## GeGaBiSe (P3m1)
HSE06+D3 results
calculated energy gap: 0.60 eV

## K6OS2 (P-3m1)
DFT-PBEsol results
incompressibility: 22 GPa

## Ga1 In1 P2 (P3m1), 2:2 superlattice
DFT-PBEsol results
volume: 22.7 Å3/atom

## Co8 Cu2 Ta1 W1 (P$\bar{4}$m2), 1:1 superlattice
DFT-PBEsol results
volume: 11.2 Å3/atom

## HfZrGa2Sn4 (Cmme), 2 + 2 superlattice
PET-OMAD-S (machine-learned potential) results
incompressibility: 91 GPa

## Fe4InGa (P-3m1), 2 + 2 superlattice
DFT-HSE06 results
remark: doubtful: it includes the strain energy of another functional's geometry
formation enthalpy: 0.06 eV/atom

## Ca4CdSnPb (R3m), 1 + 1 superlattice
DFT-PBEsol results
volume: 30.7 Å3/atom

## Co8 Mo1 Pt2 W1 (P$\bar{4}$m2), 1:1 superlattice
DFT-PBEsol results
formation enthalpy: -0.05 eV/atom